compound & symmetry & case & method & result & measured \\
\hline
Mn2AuC & C2/m & - & HSE12 & density of states within about 0.4 eV of the Fermi level 0.214 states/eV per atom; spin polarisation near the Fermi level 26.72 %; largest spin moment on one atom 3.687 μB & - \\
Si$_6$GeCSn$_4$ & C2 & - & optB88-vdW & density of states within about 0.4 eV of the Fermi level 0.136 states/eV per atom & - \\
SrMgAg$_2$Al$_2$ & C2/m & - & r2SCAN & density of states within about 0.4 eV of the Fermi level 0.367 states/eV per atom; highest zone-centre vibration of the computed cell 288.1 cm⁻¹ & - \\
NiCu$_4$ & C2/m & - & PBEsol & density of states within about 0.4 eV of the Fermi level 0.561 states/eV per atom & - \\
IrGaO$_4$ & Cmmm & - & LDA & density of states within about 0.4 eV of the Fermi level 0.521 states/eV per atom & - \\
Zr$_2$VMo & R-3m & - & PBEsol & density of states within about 0.4 eV of the Fermi level 1.373 states/eV per atom; shear modulus (Hill average) 36.88 GPa; Young's modulus (Hill average) 101.5 GPa; elastic constant C11 185.6 GPa; elastic constant C12 109.2 GPa; elastic constant C13 112.1 GPa & - \\
C14 Be2Mo & P63/mmc & - & optPBE-vdW & density of states within about 0.4 eV of the Fermi level 0.307 states/eV per atom & - \\
Ti$_2$MnIn & Cmmm & - & r2SCAN & density of states within about 0.4 eV of the Fermi level 0.514 states/eV per atom & - \\
HfScAu8Zn2 & P-1 & - & HSE03 & density of states within about 0.4 eV of the Fermi level 0.299 states/eV per atom; energy of mixing from HfAu4Zn and ScAu4Zn in the C2/m structure -3.408 meV/atom & - \\
Mo$_2$WRu$_3$Ni$_6$ & C2/m & - & PBEsol & density of states within about 0.4 eV of the Fermi level 0.887 states/eV per atom; shear modulus (Hill average) 132.5 GPa; Young's modulus (Hill average) 343.9 GPa; highest zone-centre vibration of the computed cell 259.8 cm⁻¹; energy of mixing from WRuNi2 and MoRuNi2 in the P4/mmm structure -0.516 meV/atom; Poisson's ratio (Hill average) 0.298 & - \\
HfPd$_3$ & Pm-3m & - & optB86b-vdW & density of states within about 0.4 eV of the Fermi level 0.533 states/eV per atom & - \\
Hf$_2$TaV$_3$N$_6$ & R32 & - & HSE06 & density of states within about 0.4 eV of the Fermi level 0.317 states/eV per atom & - \\
beta-AgMgSb & P4/nmm & - & r2SCAN & density of states within about 0.4 eV of the Fermi level 0.310 states/eV per atom & - \\
Nb$_8$Ni$_3$Ru & C2/m & -3% biaxial strain in the (001) plane & PBEsol & density of states within about 0.4 eV of the Fermi level 0.985 states/eV per atom; energy relative to the unstrained cell 23.72 meV/atom; mean in-plane stress, positive in tension -8.282 GPa & - \\
YScP & I4/mmm & - & r2SCAN & density of states within about 0.4 eV of the Fermi level 1.020 states/eV per atom & - \\
ScAgGa & Amm2 & - & rVV10 & density of states within about 0.4 eV of the Fermi level 0.674 states/eV per atom & - \\
Sc$_3$Pt$_2$Ga & Immm & - & r2SCAN & density of states within about 0.4 eV of the Fermi level 0.520 states/eV per atom; highest zone-centre vibration of the computed cell 312.0 cm⁻¹ & - \\
MnAu & P4/mmm & - & WC & density of states within about 0.4 eV of the Fermi level 0.599 states/eV per atom; largest spin moment on one atom 3.844 μB & ordered moment = 4.2 μB (body-centred tetragonal, c/a < 1, for Mn) \\
Si$_5$C$_3$Sn$_2$ & Imm2 & - & PBEsol & density of states within about 0.4 eV of the Fermi level 0.260 states/eV per atom; highest zone-centre vibration of the computed cell 880.6 cm⁻¹ & - \\
Zn2HgTe3 & I212121 & - & mBEEF & density of states within about 0.4 eV of the Fermi level 0.054 states/eV per atom & - \\
ZrVC & I-42d & - & r2SCAN+SOC & density of states within about 0.4 eV of the Fermi level 0.587 states/eV per atom & - \\
NbMo$_2$Al$_9$ & Fmmm & - & rev-vdW-DF2 & density of states within about 0.4 eV of the Fermi level 0.408 states/eV per atom & - \\
A15 Nb$_3$Pt & - & - & r2SCAN & density of states within about 0.4 eV of the Fermi level 1.054 states/eV per atom & - \\
Cu$_2$HgSnSe$_3$Te & Cm & - & vdW-DF3-opt1 & density of states within about 0.4 eV of the Fermi level 0.179 states/eV per atom & - \\